Simulation summary

[PBEsol ΔSCF on r2SCAN+rVV10 geometries] ZrO₂(1̄11) (monoclinic, hydroxylated, bridging OH at 4.5 nm⁻²), C atom (bonded to H, O and 2 C) of intact adsorbed iPrOH, at a coverage of 0.75/nm² (remark: its lab check passed, but had no case like this; a bond of the surface opens): core-level C 1s binding energy (from the vacuum level of the adsorbate-free surface, calibrated to one measured line) = 291.35 eV
[rev-vdW-DF2] conversion of adsorbed WF₆ and adsorbed SiI₃ into adsorbed WF₅ and adsorbed SiFI₃ on Si-terminated tetragonal WSi₂(112) (remark: DFT didn't follow the whole path; further bonds break past the saddle): W-F distance in the transition state (breaking bond) = 2.06 Å, F-Si distance in the transition state (forming bond) = 2.35 Å, magnitude of the transition state's imaginary frequency (rigid slab) = 156 cm-1, net Bader charge on the adsorbate in the transition state = -0.85 e, zero-point correction to the forward barrier = 0.01 eV
[LAK on r2SCAN geometries] amorphous gallium zinc oxide with an atomic Ga:Zn ratio of 1:2, Zn atom (bonded to 4 O at 1.89 to 2.09 Å), pristine, quenched model 2 (remark: such values missed their lab check; a learned potential made the glass): quadrupole coupling C_Q of ⁶⁷Zn = -26.0 MHz
[HSE06 hybrid DFT] low quartz (SiO₂), germanium substitutional on silicon complexed with an oxygen interstitial, charge -1, spin 1/2, about C1 symmetry, nucleus: O with 2 Si at 1.59 to 1.62 Å, 4.49 Å from the atom with the most spin: net p spin on the atom (in its PAW sphere) = 0.010 electrons
[a collision-limit estimate on r2SCAN-D4//PBE0-D3(BJ)] gas-phase reaction B(OiPr)3 → B(OiPr)2 + OiPr (remark: not checked against measurements): log10 of an upper bound on the high-pressure rate constant in s⁻¹ (200 °C) = -37.7, log10 of an upper bound on the high-pressure rate constant in s⁻¹ (300 °C) = -27.4, log10 of an upper bound on the high-pressure rate constant in s⁻¹ (400 °C) = -20.1
[DFT (PBEsol)] anatase TiO2 with 1 Lu for Ti and 1 interstitial H in 8 formula units, lowest arrangement found, stress-free, space group Cm, the ideal anatase cell's axes a ≤ b (remark: not checked against measurements): lattice constant a = 3.779 Å, lattice constant b = 3.808 Å, lattice constant c = 9.906 Å, volume per formula unit = 35.63 Å³, largest deviation of a cell angle from 90° = 0.3 degrees
[transition-state theory on HSE06-D3(BJ)//r2SCAN+rVV10] a-Si₃N₄ with 4.3 NH₂/nm² and 4.3 NH/nm², dicarbonyl(methylcyclopentadienyl)(nitrosyl)molybdenum adsorbed on a full inhibitor layer of acetylacetone (enol) (bound by Hacac + NH2* → C5H7O2* + NH3; 3.4 per nm²), lateral cell area 1.16 nm², under 10 Pa of gas (remark: not checked against measurements; one patch of a glass that a learned potential made; the slab has a lower form; with estimated vibrations): log10 of the equilibrium fractional coverage by the intact molecule, ignoring reactions (250 °C) = -8.6
[HISS] H_i in amorphous InGaZnO₄ generated with a cooling rate of 270 K/ps, averaged over sites (remark: a learned potential made the glass; not checked against measurements; leaves out levels buried in the valence band, so may be too shallow; some of its traps are shallow in r2SCAN, and may ionise in a larger cell): filled Kohn-Sham defect level relative to the conduction band minimum (charge -1, as a hydroxyl beside two trapped electrons) = -1.47 eV
[a collision-limit estimate on ωB97M(2)//PBE0-D3(BJ)] the gas-phase reaction TaEt4 → TaEt3 + Et (remark: not checked against measurements; a ground state's spin is unsure): log10 of an upper bound on the high-pressure rate constant in s⁻¹ (200 °C) = -10.9, log10 of an upper bound on the high-pressure rate constant in s⁻¹ (300 °C) = -5.6, log10 of an upper bound on the high-pressure rate constant in s⁻¹ (400 °C) = -1.9
[r2SCAN ΔSCF on r2SCAN+rVV10 geometries] 0.5 ML O(3-fold hollow)/Mo(110)-(2×1), Si atom (in F3Si; bonded to 3 F, and to O of the surface) of reacted SiF4 (split into F3Si (on O) and F (on Mo)), at a coverage of 0.89/nm² (remark: its lab check passed, but had no case like this; other products may be lower): core-level Si 2p3/2 binding energy (from the Fermi level, calibrated to one measured line) = 104.10 eV
[PBEsol on r2SCAN+rVV10 geometries] Pca2_1 Hf₀.₅Zr₀.₅O₂ (001) slab in vacuum (8 cation layers), polar axis along c, alternating Hf and Zr planes, 1 OH⁻ adsorbed on the positive surface and 1 H⁺ on the negative surface per 26 Å² cell (remark: not checked against measurements; sensitive to the arrangement of H): vacuum level at the polarization's positive face minus that at its negative face = 0.27 eV
[HSE06 hybrid DFT] aluminum-doped tetragonal Hf₀.₅Zr₀.₅O₂ (space group P42/nmc) with Al on 12.5% of its cation sites and compensating vacancies on 3.12% of its O sites, cell and ions relaxed to zero stress, single Hf₁₄Zr₁₄Al₄O₆₂ SQS cell (remark: the same calculation in r2SCAN+rVV10 missed its lab check; the tetragonal cell is distorted, and is tetragonal only on average): mean static permittivity (at fixed strain) = 25.4, lowest principal static permittivity (at fixed strain) = 20.6, middle principal static permittivity (at fixed strain) = 26.2, highest principal static permittivity (at fixed strain) = 29.3
[HSE06 hybrid DFT] diamond cubic Si (Fd-3m), interstitial Ta, in its lowest form at each charge: relaxation volume (charge 0) = 6.4 Å³, slope of the formation energy with tensile biaxial strain in the (001) plane (charge 0) = -49 meV/%, slope of the formation energy with tensile strain under uniaxial stress along [110] (charge 0, minimum over orientations) = -29 meV/%, slope of the formation energy with tensile strain under uniaxial stress along [110] (charge 0, maximum over orientations) = -18 meV/%
[r2SCAN+rVV10] vacancy-compensated Cd-doped ZrO₂ (monoclinic, P21/c) with 3.12% Cd on cation sites and 1.56% vacancies on O sites, cell and ions relaxed to zero stress, single Zr₃₁CdO₆₃ SQS cell: mean Born effective charge of Cd = 2.47 e, mean Born effective charge of Zr = 5.28 e, mean Born effective charge of O = -2.64 e
[LAK ΔSCF on r2SCAN geometries] amorphous In-Ga-Zn oxide (In:Ga:Zn = 2:1:1), O atom (neighbours Zn at 1.99 Å (which has 4 O), In at 2.08 Å (5 O), In at 2.08 Å (5 O); 2.75 Å from the defect) at an O vacancy (charge 0; the missing O was bonded to 1 In and 2 Ga; nearest metals Ga at 1.6 Å, Ga at 1.6 Å, In at 2.1 Å, Zn at 3.2 Å and In at 3.2 Å) (remark: not checked against measurements; a learned potential made the glass): core-level O 1s binding-energy shift (relative to its element's mean in the defect-free film) = -0.13 eV
[B2GP-PLYP-D3(BJ)//ωB97X-D3(BJ)] dissociative electron attachment to gas-phase ZrO(OH)₂ forming OH⁻ and ZrO(OH) (remark: not checked against measurements): thermochemical threshold energy at 0 K = 3.48 eV
[r2SCAN-D4//ωB97X-D3(BJ)] the gas-phase dissociative electron attachment e⁻ + TaCl2Br2 → TaCl2Br⁻ + Br (remark: not checked against measurements): thermochemical threshold energy at 0 K = 2.44 eV
[PBE0-D3(BJ)//ωB97X-D3(BJ)] the gas-phase dissociative electron attachment e⁻ + SnF4(NMe3) → SnF4⁻ + NMe3 (remark: not checked against measurements): thermochemical threshold energy at 0 K = -1.08 eV
[r2SCAN+rVV10] Cu₂O(100) with 5.6 bridging OH per 100 Å² (model for the native oxide on copper), reaction O-H* + HfCp2Me2 → O-Hf(C5H5)2Me* + CH4 (HfCp2Me2 = bis(cyclopentadienyl)dimethylhafnium), slab cell with a surface area of 1.43 nm² (remark: this method missed its lab check on barriers): activation barrier (from the adsorbed state) = 0.37 eV, transition-state energy (relative to the separated reactants) = -0.61 eV
[optB88-vdW//r2SCAN+rVV10] OH-terminated amorphous HfO₂ (6.7 OH nm⁻²), reaction O-H* + HfCp2Cl2 → O-Hf(C5H5)Cl2* + CpH (HfCp2Cl2 = dichlorobis(cyclopentadienyl)hafnium) at a full inhibitor layer of acetylacetone (enol) (bound by Hacac + OH* → C5H7O2* + H2O; 3.3 per nm²), slab cell with a surface area of 1.19 nm² (remark: not checked against measurements; from a constrained structure, not a true saddle; one patch of a glass that a learned potential made): transition-state energy (relative to the separated reactants) = 3.09 eV, activation barrier (from the adsorbed state) = 4.02 eV, shift of the transition-state energy by the inhibitor (inhibited less uninhibited surface, each at its best site) = 3.82 eV
[HISS] O vacancy with added H and F near the interface of amorphous Al2O3 on bixbyite In2O3(001), 0.0 Å from interface 1, on the bixbyite In₂O₃ side (remark: one site in one model; not checked against measurements): binding energy (positive if bound) relative to a free H atom and a free F atom (charge +2 before and after) = 9.39 eV, binding energy (positive if bound) relative to a free H atom and a free F atom (charge 0 before and after) = 7.43 eV, binding energy (positive if bound) relative to a free H atom and a free F atom (Fermi level at the VBM of bixbyite In2O3) = 9.39 eV, binding energy (positive if bound) relative to a free H atom and a free F atom (Fermi level at mid-gap of bixbyite In2O3) = 9.39 eV, binding energy (positive if bound) relative to a free H atom and a free F atom (Fermi level at the CBM of bixbyite In2O3) = 8.12 eV
[ωB97X-D3(BJ)] transition state of the gas-phase reaction Ru(tmm)(CO)2 + Si(OH)(CH3)(OSiH3)2 → RuH(OSi(CH3)(OSiH3)2)(tmm)(CO)2, triplet path; second reactant: a molecular model of a silanol beside a methyl; surface modeled: a low-k organosilicate; tmm: trimethylenemethane: H-O distance (breaking bond) = 1.46 Å, H-O Mayer bond order (breaking bond) = 0.25, Ru-H distance (forming bond) = 1.65 Å, Ru-H Mayer bond order (forming bond) = 0.61, Ru-O distance (forming bond) = 2.13 Å, Ru-O Mayer bond order (forming bond) = 0.36
[RPBE-D3(0) on r2SCAN+rVV10 geometries] one H atom on free-standing monolayer h-BN with a four-atom hole (one N and its three neighbours) whose 6 rim atoms are replaced by O (remark: barely checked against measurements): binding energy (at its deepest site, against the free atom, positive if bound) = 0.04 eV, energy relative to ½ H2 (at its deepest site) = 2.25 eV, energy relative to an adatom on the pristine sheet (at its deepest site) = 0.01 eV
[ωB97M-V//ωB97X-D3(BJ)] gaseous MoCp(OMe)2, name: (cyclopentadienyl)dimethoxomolybdenum (remark: spin-contaminated): change in the cation's energy on relaxing from the neutral's geometry = -0.50 eV
[a mean-field microkinetic model on optB88-vdW//rev-vdW-DF2 (worse than guessing on published processes)] thermal Rh ALD (substrate: Rh(111), pulse order: Rh(C₂H₄)₂(acac), HI, H₂), doses: 10 Pa for 2 s then 100 Pa for 10 s then 100 Pa for 10 s, with 5 s purges, acac: acetylacetonate (remark: this model missed its lab check; the model has no sink for the precursor's carbon, so any that stays limits growth): lowest temperature of the ALD window (scanned from 50 to 400 °C) = 175 °C
[r2SCAN on r2SCAN+rVV10 geometries] (111) facet of MgO, hydroxylated to 13.1 bridging OH per nm², Si atom (bonded to 4 Cl, and to O of the surface) of intact adsorbed SiCl4, at a coverage of 1.09/nm² (remark: a bond of the surface opens): Bader charge of Si (ground state) = 2.93 e, Bader charge of Si (with the core hole, counting its charge) = 2.33 e, adsorbate's gain of Bader electrons with the core hole (which overstates the charge transfer) = 0.25
[B3LYP-D4/C-PCM] the first transition state in the aqueous cleavage of the Si-N bond of Si(OSiH3)(NH2)2-NHSiH3 (a cluster model of silicon oxynitride) by F⁻, 3 further explicit waters, etchant at 1 mol/L, associative path; at this point: Si-F forms: Si-N distance (bond to the leaving group) = 1.723 Å, magnitude of the imaginary frequency = 111 cm-1, Si-F distance (forming bond) = 2.457 Å, angle between the forming bond and the bond to the leaving group = 80 degrees
[LAK on r2SCAN geometries] In-Ga-Zn oxide (amorphous, 1:1:4 metal atomic ratio), O atom (bonded to 1 In and 2 Zn; 3.31 Å from the defect) at interstitial H (charge -1; as a hydroxyl; nearest metals Ga at 2.5 Å, Zn at 2.7 Å, In at 2.8 Å, Ga at 3.4 Å and Zn at 3.6 Å) (remark: such values missed their lab check; a learned potential made the glass; metals trap two of the electrons, and in HSE06 such forms are almost never as stable as charge +1; includes a lasting rearrangement of the glass): quadrupole coupling C_Q of ¹⁷O = 3.70 MHz
[rev-vdW-DF2] H-passivated 4H-SiC(0001) with one H per top-layer Si atom, band of the Si-H stretch of SiH bonded to three C (3 modes per cell) at the reacting site after the step Si-H* + SiMe3(NMe2) → Si-SiMe3* + HNMe2, A_cell = 1.0 nm² (remark: the product may have lower forms): harmonic wavenumber (intensity-weighted mean) = 2221 cm-1
[RPBE] Σ53 (720)[001] symmetric tilt grain boundary in fcc Al (remark: the same calculation in r2SCAN missed its lab check): grain boundary energy = 0.499 J/m²
[DFT (PBEsol)] TiN (Fm3̄m), vacancies created by randomly removing Ti atoms, Ti-site fraction 24%, overall site fraction 12.0/100: typical distance from Ti to the nearest Ti = 2.88 Å, typical distance from Ti to the nearest N = 1.93 Å, typical distance from N to the nearest N = 2.78 Å
[PBE0-D3(BJ)/SMD//B3LYP-D4] Si–O bond scission in aqueous SiF₃-OSi(OH)₃, a molecular model of SiO₂, by H2O with the aid of H₂SO₄, associative route in 1 M pre-associated etchant with 3 extra explicit solvent waters (remark: this method missed its lab check): Gibbs energy of the reactant complex relative to the separated reactants (25 °C) = 11.2 kJ/mol, Gibbs energy of the first intermediate relative to the separated reactants (adduct, 25 °C) = 25.0 kJ/mol, Gibbs energy of the second transition state relative to the separated reactants (2 H transfers, 25 °C) = 51.4 kJ/mol, Gibbs energy of the second intermediate relative to the separated reactants (adduct, 25 °C) = 30.1 kJ/mol, Gibbs energy of the third transition state relative to the separated reactants (H transfer, 25 °C) = 41.2 kJ/mol, Gibbs energy of the third intermediate relative to the separated reactants (adduct, 25 °C) = 35.6 kJ/mol